B50N50 glass (mass density 2.735 g cm⁻³) by r2SCAN+rVV10 (remark: a learned potential made the glass) → Young's modulus 342 GPa, mean coordination 3.28, average nearest-neighbor bond length 1.486 Å, per-atom formation energy -0.969 eV/atom, calculated pressure 4.2 GPa
Se64Ge36 glass by r2SCAN (remark: a learned potential made the glass) → static k value 9.20
amorphous La90Hf10 oxynitride with 8% N by r2SCAN with HSE06's shift (remark: a learned potential made the glass) → calculated Tauc band gap 3.50 eV, refractive index at 633 nm 2.142
La2O3-HfO2-PbO glass (molar ratio 33.3:60:6.7) by r2SCAN (remark: a learned potential made the glass) → static k value 24.7
SiO2-Al2O3 glass (molar ratio 88.3:11.7) by r2SCAN (remark: a learned potential made the glass) → static k value 4.25
B40Mo38W12Si10 glass by r2SCAN (remark: a learned potential made the glass) → dens. 9.328 g/cc, mean coordination 10.7, average nearest-neighbor bond length 2.532 Å, per-atom formation energy -0.0653 eV/atom
B27C8H42N23 glass (mass density 1.964 g cm⁻³) by r2SCAN (remark: a learned potential made the glass) → static k value 5.44
Si93O7 glass (mass density 2.423 g cm⁻³) by r2SCAN+rVV10 (remark: a learned potential made the glass) → Young's modulus 117 GPa, average nearest-neighbor bond length 2.292 Å, per-atom formation energy -0.0244 eV/atom, calculated pressure 2.5 GPa
amorphous As43Se57 by r2SCAN with HSE06's shift (remark: a learned potential made the glass) → refractive index at 1550 nm 2.896
ZnO-SiO2-In2O3-WO3 glass (molar ratio 34.4:32.2:11.1:22.2) by r2SCAN+rVV10 (remark: a learned potential made the glass) → dens. 5.054 g/cc, Young's modulus 65.3 GPa, mean cationic coordination number ⟨CN⟩ 4.63, average nearest-neighbor bond length 1.900 Å, per-atom formation energy -2.22 eV/atom
Te64S28Sb8 glass by r2SCAN+rVV10 (remark: a learned potential made the glass) → dens. 5.063 g/cc, Young's modulus 18.7 GPa, mean coordination 2.25, average nearest-neighbor bond length 2.664 Å, per-atom formation energy 0.0725 eV/atom
amorphous As27Si8Se35Te30 by r2SCAN+rVV10 (remark: a learned potential made the glass) → dens. 4.685 g/cc, Young's modulus 16.3 GPa, mean coordination 2.46, average nearest-neighbor bond length 2.502 Å, per-atom formation energy -0.0489 eV/atom
amorphous Co82C7B6P5 by r2SCAN (remark: a learned potential made the glass) → dens. 8.348 g/cc, mean coordination 11.9, average nearest-neighbor bond length 2.432 Å, per-atom formation energy 0.115 eV/atom
As30Ge20Se50 glass by r2SCAN (remark: a learned potential made the glass) → static k value 11.2
SiO2-B2O3-BaO-GeO2 glass (molar ratio 68.2:17.6:7.1:7.1) by r2SCAN with HSE06's shift (remark: a learned potential made the glass) → calculated Tauc band gap 6.60 eV, refractive index at 633 nm 1.502
SiO2-CaO-MgO-Al2O3 glass (molar ratio 75.9:14.4:7.2:2.6) by r2SCAN (remark: a learned potential made the glass) → static k value 5.74
amorphous Pb50Te50 oxide by r2SCAN (remark: a learned potential made the glass) → static k value 19.8
amorphous Ta50Ti30La20 oxide by r2SCAN (remark: a learned potential made the glass) → static k value 24.6
ZnO-GeO2-SiO2 glass (molar ratio 50:26:24) by r2SCAN+rVV10 (remark: a learned potential made the glass) → dens. 4.381 g/cc, Young's modulus 79.2 GPa, mean cationic coordination number ⟨CN⟩ 4.32, average nearest-neighbor bond length 1.859 Å, per-atom formation energy -2.02 eV/atom
SiO2-B2O3 glass (molar ratio 78:22) by r2SCAN with HSE06's shift (remark: a learned potential made the glass) → calculated Tauc band gap 8.38 eV, refractive index at 633 nm 1.455
Ta2O5-Bi2O3-La2O3-TiO2 glass (molar ratio 45:25.2:9.9:19.8) by r2SCAN with HSE06's shift (remark: a learned potential made the glass) → calculated Tauc band gap 4.14 eV, refractive index at 633 nm 2.222
Te73Ge27 glass by r2SCAN+rVV10 (remark: a learned potential made the glass) → dens. 5.368 g/cc, Young's modulus 19.2 GPa, mean coordination 2.63, average nearest-neighbor bond length 2.692 Å, per-atom formation energy 0.0715 eV/atom
amorphous Nb83Zr17 oxide by r2SCAN+rVV10 (remark: a learned potential made the glass) → mean cationic coordination number ⟨CN⟩ 5.68, average nearest-neighbor bond length 1.992 Å, per-atom formation energy -2.96 eV/atom
amorphous Ge29As5Te40Se26 by r2SCAN with HSE06's shift (remark: a learned potential made the glass; this method failed a lab check: Tauc gap, between like materials) → calculated Tauc band gap 0.744 eV